Simulation summary

BaCo2CO (Fmmm); PBE; lattice parameter a 8.645 angstrom; length of lattice vector b 8.869 angstrom; c-axis length 9.039 angstrom; density 5.429 g/cm3; mean nearest-neighbour (NN) spacing 2.063 angstrom